rutile TiO2 with 1 Ti replaced by Ga and 1 interstitial hydrogen in a supercell of 8 formula units, lowest-energy configuration found, relaxed to zero stress, space group P1, ideal rutile axes with a ≤ b, single domain at 0 K and constant strain
functional: r2SCAN+rVV10 with PBEsol's Born charges and ε∞
remark: this method missed its lab check; the cell is polar, so this may be a frozen ferroelectric's response; undoped rutile TiO2 comes out much too soft
static relative permittivity ε_r (lowest principal value): 80.7
intermediate principal static relative permittivity: 137
largest principal component of the total (electronic + ionic) static dielectric tensor: 178

Mg-doped rutile TiO2 with 1 Mg replacing Ti and 1 O vacancy per 8 formula units, pseudomorphic (101) film on SnO2, lowest-energy arrangement identified, space group P1, parent rutile axes, single-domain constant-strain response at 0 K
functional: GGA-PBEsol
remark: the same calculation in r2SCAN+rVV10 missed its lab check; for one orientation of the dopants; the cell is polar, so this may be a frozen ferroelectric's response; undoped rutile TiO2 comes out much too soft
static relative permittivity ε_r (lowest principal value): 37.1
intermediate principal static relative permittivity: 51.0
largest principal component of the total (electronic + ionic) static dielectric tensor: 170

rutile TiO2 supercell (8 formula units) with 2 Al and 1 Mo substituting for Ti atoms, stress-free orthorhombic cell (Imm2), most stable ordering examined, axes of the rutile prototype with a ≤ b, constant-strain values for one domain at 0 K
functional: r2SCAN+rVV10 with PBEsol's Born charges and ε∞
remark: this method missed its lab check; the cell is polar, so this may be a frozen ferroelectric's response; undoped rutile TiO2 comes out much too soft
static relative permittivity ε_r (lowest principal value): 25.1
intermediate principal static relative permittivity: 40.2
largest principal component of the total (electronic + ionic) static dielectric tensor: 45.0

perovskite-structured SrTiO3, (111) film at +2% biaxial strain, space group Cc, pseudocubic axes a ≤ b ≤ c, single domain at 0 K and fixed strain
functional: r2SCAN+rVV10 with PBEsol's Born charges and ε∞
remark: this method missed its lab check; functionals disagree over twofold along one direction; functionals give different space groups; the cell is polar, so this may be a frozen ferroelectric's response; omits the quantum motion that keeps real SrTiO3 non-polar
static relative permittivity ε_r (lowest principal value): 67.7
intermediate principal static relative permittivity: 99.6
largest principal component of the total (electronic + ionic) static dielectric tensor: 241

Ruddlesden-Popper Sr5Ti4O13, (001) film at -0.5% biaxial strain, space group Ccce, the ideal Ruddlesden-Popper cell's axes a ≤ b, single domain at 0 K and fixed strain
functional: r2SCAN+rVV10 with PBEsol's Born charges and ε∞
remark: this method missed its lab check
static relative permittivity ε_r (lowest principal value): 52.2
intermediate principal static relative permittivity: 219
largest principal component of the total (electronic + ionic) static dielectric tensor: 228

Ga-doped rutile TiO2 with 2 Ga replacing Ti and 1 O vacancy per 8 formula units, (110) layer lattice-matched by strain to MoO2, lowest in energy of the arrangements tried, space group P1, parent rutile cell axes with a ≤ b, single domain under constant strain at 0 K
functional: GGA-PBEsol
remark: the same calculation in r2SCAN+rVV10 missed its lab check; for one orientation of the dopants; the cell is polar, so this may be a frozen ferroelectric's response; undoped rutile TiO2 comes out much too soft
static relative permittivity ε_r (lowest principal value): 31.2
intermediate principal static relative permittivity: 36.3
largest principal component of the total (electronic + ionic) static dielectric tensor: 72.0

perovskite-phase SrTiO3 with Ce occupying 1 of the Ti sites in 4 formula units, stress-free, space group P1, pseudocubic axes a ≤ b ≤ c, single domain at 0 K and fixed strain
functional: DFT-LDA
remark: the same calculation in r2SCAN+rVV10 missed its lab check; the cell is polar, so this may be a frozen ferroelectric's response; omits the quantum motion that keeps real SrTiO3 non-polar
static relative permittivity ε_r (lowest principal value): 30.4
intermediate principal static relative permittivity: 54.1
largest principal component of the total (electronic + ionic) static dielectric tensor: 59.6

cell of 16 MgO formula units in the NaCl structure with 8 Sr substituting for Mg, one special quasirandom structure, stress-free geometry, space group P1, pseudocubic a ≤ b ≤ c, mechanically clamped single domain at 0 K
functional: r2SCAN+rVV10 with PBEsol's Born charges and ε∞
remark: this method missed its lab check; r2SCAN+rVV10 misses the rise in permittivity seen in real (Be,Mg)O films
static relative permittivity ε_r (lowest principal value): 11.9
intermediate principal static relative permittivity: 13.5
largest principal component of the total (electronic + ionic) static dielectric tensor: 15.3

perovskite SrTiO3 with 4 Ba for Sr in 8 formula units, one quasi-random cell, (001) film at +1% biaxial strain, space group Ama2, pseudocubic axes a ≤ b, single domain at 0 K and fixed strain
functional: r2SCAN+rVV10 with PBEsol's Born charges and ε∞
remark: this method missed its lab check; for one orientation of the dopants; the cell is polar, so this may be a frozen ferroelectric's response; omits the quantum motion that keeps real SrTiO3 non-polar
static relative permittivity ε_r (lowest principal value): 38.4
intermediate principal static relative permittivity: 70.3
largest principal component of the total (electronic + ionic) static dielectric tensor: 300

rutile TiO2 with 2 Ti replaced by Sc and 2 O by Cl in a supercell of 8 formula units, lowest arrangement found, stress-free, space group Imma, the ideal rutile cell's axes a ≤ b, single domain at 0 K and fixed strain
functional: DFT-LDA
remark: the same calculation in r2SCAN+rVV10 missed its lab check; functionals disagree over twofold along one direction; undoped rutile TiO2 comes out much too soft
static relative permittivity ε_r (lowest principal value): 45.1
intermediate principal static relative permittivity: 45.8
largest principal component of the total (electronic + ionic) static dielectric tensor: 141

anatase cell of 8 TiO2 units with lanthanum replacing 1 of the titanium atoms and 1 H in the interstices, energetically most favorable arrangement found, stress-free cell (P1), referred to ideal anatase axes with a ≤ b, mechanically clamped single-domain response at 0 K
functional: GGA-PBEsol
remark: the same calculation in r2SCAN+rVV10 missed its lab check; the cell is polar, so this may be a frozen ferroelectric's response
static relative permittivity ε_r (lowest principal value): 27.6
intermediate principal static relative permittivity: 37.5
largest principal component of the total (electronic + ionic) static dielectric tensor: 68.0

Ga-doped rutile TiO2 with 2 Ga replacing Ti and 1 O vacancy per 8 formula units, (110) layer lattice-matched by strain to RuO2, lowest in energy of the arrangements tried, space group P1, parent rutile cell axes with a ≤ b, single domain under constant strain at 0 K
functional: r2SCAN+rVV10 with PBEsol's Born charges and ε∞
remark: this method missed its lab check; for one orientation of the dopants; the cell is polar, so this may be a frozen ferroelectric's response; undoped rutile TiO2 comes out much too soft
static relative permittivity ε_r (lowest principal value): 58.8
intermediate principal static relative permittivity: 75.7
largest principal component of the total (electronic + ionic) static dielectric tensor: 95.2

perovskite SrHfO3, stress-free, space group Pnma, pseudocubic axes a ≤ b ≤ c, single domain at 0 K and fixed strain
functional: DFT-LDA
static relative permittivity ε_r (lowest principal value): 25.7
intermediate principal static relative permittivity: 28.4
largest principal component of the total (electronic + ionic) static dielectric tensor: 29.2

rutile cell of 8 TiO2 formula units in which zirconium replaces 1 of the titanium atoms, (110) film clamped to the lattice of IrO2, space group P1, the ideal rutile cell's axes a ≤ b, single domain at 0 K and fixed strain
functional: r2SCAN+rVV10 with PBEsol's Born charges and ε∞
remark: this method missed its lab check; for one orientation of the dopants; the cell is polar, so this may be a frozen ferroelectric's response; undoped rutile TiO2 comes out much too soft
static relative permittivity ε_r (lowest principal value): 191
intermediate principal static relative permittivity: 216
largest principal component of the total (electronic + ionic) static dielectric tensor: 416

RP-structured Ca2ZrO4, (001) film at 0% biaxial strain, space group Pbca, the ideal Ruddlesden-Popper cell's axes a ≤ b, single domain at 0 K and fixed strain
functional: r2SCAN+rVV10 with PBEsol's Born charges and ε∞
remark: not checked against measurements
static relative permittivity ε_r (lowest principal value): 14.7
intermediate principal static relative permittivity: 23.1
largest principal component of the total (electronic + ionic) static dielectric tensor: 24.2

rutile TiO2 supercell (8 formula units) with 1 Mg and 2 Sb substituting for Ti atoms, stress-free orthorhombic cell (Imm2), most stable ordering examined, axes of the rutile prototype with a ≤ b, constant-strain values for one domain at 0 K
functional: GGA-PBEsol
remark: the same calculation in r2SCAN+rVV10 missed its lab check; a very soft mode makes the permittivity uncertain along one axis; functionals disagree over twofold along one direction; the cell is polar, so this may be a frozen ferroelectric's response; its symmetry isn't settled; undoped rutile TiO2 comes out much too soft
static relative permittivity ε_r (lowest principal value): 34.3
intermediate principal static relative permittivity: 82.0
lower bound on the highest principal static permittivity: 760

perovskite SrHfO3 with 2 Nb substituting for Hf and 1 Sr vacancy per 8 formula units, lowest-energy configuration found, zero stress, space group P1, pseudocubic axes a ≤ b ≤ c, single-domain response at 0 K and constant strain
functional: r2SCAN+rVV10 with PBEsol's Born charges and ε∞
remark: this method missed its lab check; the cell is polar, so this may be a frozen ferroelectric's response
static relative permittivity ε_r (lowest principal value): 35.8
intermediate principal static relative permittivity: 41.2
largest principal component of the total (electronic + ionic) static dielectric tensor: 47.8

perovskite-phase SrTiO3 with La occupying 6 of the Sr sites and Al occupying 6 of the Ti sites in 8 formula units, one quasi-random cell, stress-free, space group Ama2, pseudocubic axes a ≤ b ≤ c, single domain at 0 K and fixed strain
functional: GGA-PBEsol
remark: the same calculation in r2SCAN+rVV10 missed its lab check; omits the quantum motion that keeps real SrTiO3 non-polar
static relative permittivity ε_r (lowest principal value): 29.1
intermediate principal static relative permittivity: 31.0
largest principal component of the total (electronic + ionic) static dielectric tensor: 37.1

perovskite-structured SrSnO3, (111) film at 0% biaxial strain, space group Pnma, pseudocubic axes a ≤ b ≤ c, single domain at 0 K and fixed strain
functional: DFT-LDA
remark: not checked against measurements
static relative permittivity ε_r (lowest principal value): 14.9
intermediate principal static relative permittivity: 16.6
largest principal component of the total (electronic + ionic) static dielectric tensor: 16.9

Ruddlesden-Popper Sr5Ti4O13, (001) film clamped to the lattice of SrRuO3, space group Cc, the ideal Ruddlesden-Popper cell's axes a ≤ b, single domain at 0 K and fixed strain
functional: GGA-PBEsol
remark: the same calculation in r2SCAN+rVV10 missed its lab check; functionals disagree on whether it's polar; the cell is polar, so this may be a frozen ferroelectric's response; its symmetry isn't settled
static relative permittivity ε_r (lowest principal value): 48.3
intermediate principal static relative permittivity: 281
largest principal component of the total (electronic + ionic) static dielectric tensor: 464

a (111) superlattice of perovskite SrTiO3 and CaTiO3, 3 and 1 cation planes in turn, stress-free, space group P1, pseudocubic axes a ≤ b ≤ c, single domain at 0 K and fixed strain
functional: DFT-LDA
remark: the same calculation in r2SCAN+rVV10 missed its lab check; functionals disagree over twofold along one direction; functionals disagree on how polar it is; the cell is polar, so this may be a frozen ferroelectric's response; its symmetry isn't settled; omits the quantum motion that keeps real SrTiO3 non-polar
static relative permittivity ε_r (lowest principal value): 129
intermediate principal static relative permittivity: 202
largest principal component of the total (electronic + ionic) static dielectric tensor: 347

perovskite SrTiO3 with 2 Na for Sr and 1 O vacancy in 4 formula units, lowest arrangement found, stress-free, space group Cm, pseudocubic axes a ≤ b ≤ c, single domain at 0 K and fixed strain
functional: r2SCAN+rVV10 with PBEsol's Born charges and ε∞
remark: this method missed its lab check; omits the quantum motion that keeps real SrTiO3 non-polar
static relative permittivity ε_r (lowest principal value): 18.8
intermediate principal static relative permittivity: 20.7
largest principal component of the total (electronic + ionic) static dielectric tensor: 42.7

perovskite-phase SrHfO3 with Ba occupying 2 of the Sr sites in 8 formula units, one special quasirandom structure, stress-free geometry, space group P21/m, pseudocubic a ≤ b ≤ c, mechanically clamped single domain at 0 K
functional: r2SCAN+rVV10 with PBEsol's Born charges and ε∞
remark: this method missed its lab check
static relative permittivity ε_r (lowest principal value): 26.6
intermediate principal static relative permittivity: 30.9
largest principal component of the total (electronic + ionic) static dielectric tensor: 33.8

rutile TiO2 supercell (8 formula units) with 1 Al and 1 Ta substituting for Ti atoms, energetically most favorable arrangement found, (110) epilayer strained to match IrO2, Cm space group, axes of the rutile parent cell with a ≤ b, single-domain fixed-cell response at 0 K
functional: r2SCAN+rVV10 with PBEsol's Born charges and ε∞
remark: this method missed its lab check; for one orientation of the dopants; the cell is polar, so this may be a frozen ferroelectric's response; undoped rutile TiO2 comes out much too soft
static relative permittivity ε_r (lowest principal value): 79.2
intermediate principal static relative permittivity: 226
largest principal component of the total (electronic + ionic) static dielectric tensor: 237

rutile TiO2 with 2 Ti replaced by Ca and 2 oxygen vacancies in a supercell of 8 formula units, lowest arrangement found, stress-free, space group Ima2, the ideal rutile cell's axes a ≤ b, single domain at 0 K and fixed strain
functional: r2SCAN+rVV10 with PBEsol's Born charges and ε∞
remark: this method missed its lab check; the rutile cell is probably only metastable; the rutile cell is partly reconstructed; undoped rutile TiO2 comes out much too soft
static relative permittivity ε_r (lowest principal value): 10.6
intermediate principal static relative permittivity: 29.1
largest principal component of the total (electronic + ionic) static dielectric tensor: 30.5

periodic (110) heterostructure of rutile-structured TiO2 and SnO2, 1 and 3 cation planes in turn, stress-free, space group Pm, the ideal rutile cell's axes a ≤ b, single domain at 0 K and fixed strain
functional: DFT-LDA
remark: the same calculation in r2SCAN+rVV10 missed its lab check; undoped rutile TiO2 comes out much too soft
static relative permittivity ε_r (lowest principal value): 16.4
intermediate principal static relative permittivity: 17.2
largest principal component of the total (electronic + ionic) static dielectric tensor: 52.2

perovskite-structured GdScO3, (001)-oriented film under +2% biaxial strain, space group P21/m, pseudocubic axes with a ≤ b, single domain, 0 K, constant strain
functional: DFT-LDA
remark: not checked against measurements
static relative permittivity ε_r (lowest principal value): 20.7
intermediate principal static relative permittivity: 27.2
largest principal component of the total (electronic + ionic) static dielectric tensor: 29.8

anatase cell of 8 TiO2 units with strontium replacing 1 of the titanium atoms and 2 H in the interstices, energetically most favorable arrangement found, stress-free cell (P2), referred to ideal anatase axes with a ≤ b, mechanically clamped single-domain response at 0 K
functional: GGA-PBEsol
remark: the same calculation in r2SCAN+rVV10 missed its lab check
static relative permittivity ε_r (lowest principal value): 24.9
intermediate principal static relative permittivity: 34.5
largest principal component of the total (electronic + ionic) static dielectric tensor: 39.2

a (110) superlattice of rutile TiO2 and SiO2, 1 and 1 cation planes in turn, stress-free, space group Pmm2, the ideal rutile cell's axes a ≤ b, single domain at 0 K and fixed strain
functional: r2SCAN+rVV10 with PBEsol's Born charges and ε∞
remark: this method missed its lab check; the cell is polar, so this may be a frozen ferroelectric's response; undoped rutile TiO2 comes out much too soft
static relative permittivity ε_r (lowest principal value): 24.9
intermediate principal static relative permittivity: 45.7
largest principal component of the total (electronic + ionic) static dielectric tensor: 50.6

rutile TiO2 with 2 Ti replaced by Y and 2 O by F in a supercell of 8 formula units, lowest-energy configuration found, relaxed to zero stress, space group P1, ideal rutile axes with a ≤ b, single domain at 0 K and constant strain
functional: DFT-LDA
remark: the same calculation in r2SCAN+rVV10 missed its lab check; the rutile cell is partly reconstructed; undoped rutile TiO2 comes out much too soft
static relative permittivity ε_r (lowest principal value): 14.2
intermediate principal static relative permittivity: 32.7
largest principal component of the total (electronic + ionic) static dielectric tensor: 52.0

perovskite-structured BaTiO3, zero-stress R3m structure, a_pc ≤ b_pc ≤ c_pc, single domain, fixed strain, T = 0 K
functional: DFT-LDA
remark: the same calculation in r2SCAN+rVV10 missed its lab check; the cell is polar, so this may be a frozen ferroelectric's response
static relative permittivity ε_r (lowest principal value): 53.8
intermediate principal static relative permittivity: 107
largest principal component of the total (electronic + ionic) static dielectric tensor: 108

RP-structured Sr3Hf2O7, stress-free, space group Cmc21, the ideal Ruddlesden-Popper cell's axes a ≤ b, single domain at 0 K and fixed strain
functional: GGA-PBEsol
remark: not checked against measurements
static relative permittivity ε_r (lowest principal value): 17.7
intermediate principal static relative permittivity: 24.4
largest principal component of the total (electronic + ionic) static dielectric tensor: 32.8